Computed values

Cl at the (221)[1-10] Σ9 STGB of fcc Cu (dopant on Cu site, 5.21 dopant atoms/nm²) was studied in r²SCAN + Landauer transport (remark: this method missed its lab check on pure metals' clean boundaries; the solute changed the boundary's structure), where its additional specific resistance due to the solute equals 0.702 fΩ m², its AR equals 0.950 fΩ m², its mean electron reflection probability equals 52.0 % and its ballistic Landauer conductance per unit area equals 0.5473 ×10¹⁵ S/m².
Within PBEsol + Landauer transport, interstitial O at the Σ75 (3 -4 0)/(2 -11 10) 52.2° asymmetric grain boundary in CsCl-type NiAl (position 73 in the MLIP stability order of 141 sites (most stable = 1), coverage of 0.81 solute atoms per nm²) (remark: the same calculation in r2SCAN missed its lab check on pure metals' clean boundaries; it moved off that site as it relaxed; may depend on the cell's size; may not be converged) is found to have an additional specific resistance due to the solute of 0.085 fΩ m², an AR of 0.773 fΩ m², a mean electron reflectivity seen from the (3 -4 0) grain of 44.2 %, a mean electron reflectivity seen from the (2 -11 10) grain of 44.6 % and a ballistic Landauer conductance per unit area of 0.5745 ×10¹⁵ S/m².
Co impurity at the hcp Ru (10-11)[1-210] symmetric tilt GB (dopant on Ru site, 2.53 dopant atoms/nm²) was studied in r²SCAN + Landauer transport (remark: this method missed its lab check on pure metals' clean boundaries; what a magnetic solute adds depends strongly on the functional; the functionals differ on the solute's moment; may not be converged), where its additional specific resistance due to the solute equals 0.058 fΩ m², its AR equals 0.343 fΩ m², its mean electron reflection probability equals 35.8 % and its ballistic Landauer conductance per unit area equals 1.043 ×10¹⁵ S/m².
Within PBEsol + Landauer transport, Al at the (221)[1-10] Σ9 STGB of fcc Ir (dopant on Ir site, 2.25 dopant atoms/nm²) (remark: the same calculation in r2SCAN missed its lab check on pure metals' clean boundaries; may not be converged) is found to have an additional specific resistance due to the solute of 0.179 fΩ m², an AR of 0.789 fΩ m², a mean electron reflection probability of 61.0 % and a ballistic Landauer conductance per unit area of 0.7723 ×10¹⁵ S/m².
Within LAK + Landauer transport, the bcc Mo Σ13(510)[001] symmetric tilt GB with Si solute (interstitial site, solute coverage 3.95 atoms/nm²) (remark: the same calculation in r2SCAN missed its lab check on pure metals' clean boundaries; may not be converged) is found to have an additional specific resistance due to the solute of 0.308 fΩ m², an AR of 0.933 fΩ m², a mean electron reflection probability of 52.7 % and a ballistic Landauer conductance per unit area of 0.5649 ×10¹⁵ S/m².
Within r²SCAN + Landauer transport, Mo-decorated Σ5 (210)[001] symmetric tilt GB in face-centred cubic Rh (dopant on Rh site, 3.1 dopant atoms/nm²) (remark: this method missed its lab check on pure metals' clean boundaries; may not be converged) is found to have an additional specific resistance due to the solute of 0.134 fΩ m², an AR of 0.443 fΩ m², a mean electron reflection probability of 51.1 % and a ballistic Landauer conductance per unit area of 1.152 ×10¹⁵ S/m².
Ti substituting for Cu at the (101)[010] symmetric tilt grain boundary in θ-CuAl2 (1.08 solute atoms per nm²) was studied in PBEsol + Landauer transport (remark: the same calculation in r2SCAN missed its lab check on pure metals' clean boundaries; a lower structure of the clean boundary exists; may not be converged), where its additional specific resistance due to the solute equals 0.166 fΩ m², its AR equals 0.803 fΩ m², its mean electron reflection probability equals 44.8 % and its ballistic Landauer conductance per unit area equals 0.5581 ×10¹⁵ S/m².
Zn substituting for Ni at the (110) twin boundary in MnP-type NiSi (1.47 solute atoms per nm²) was studied in r²SCAN + Landauer transport (remark: this method missed its lab check on pure metals' clean boundaries; may not be converged), where its additional specific resistance due to the solute equals -0.030 fΩ m², its AR equals 1.14 fΩ m², its mean electron reflection probability equals 40.8 % and its ballistic Landauer conductance per unit area equals 0.3586 ×10¹⁵ S/m².
Within r²SCAN + Landauer transport, the H interstitial at the Σ9 (221)[1-10] symmetric tilt GB of RuAl (CsCl structure) (solute coverage 3.75 atoms/nm²) (remark: this method missed its lab check on pure metals' clean boundaries; may not be converged) is found to have an additional specific resistance due to the solute of 0.121 fΩ m², an AR of 0.971 fΩ m², a mean electron reflection probability of 57.3 % and a ballistic Landauer conductance per unit area of 0.5894 ×10¹⁵ S/m².
Σ5 (210)[001] symmetric tilt grain boundary of Cu3Au-type Al$_3$Sc with substitutional Si on Sc sites (solute coverage 0.89 atoms/nm²) was studied in r²SCAN + Landauer transport (remark: this method missed its lab check on pure metals' clean boundaries; may not be converged), where its additional specific resistance due to the solute equals 0.31 fΩ m², its AR equals 1.84 fΩ m², its mean electron reflection probability equals 51.5 % and its ballistic Landauer conductance per unit area equals 0.2795 ×10¹⁵ S/m².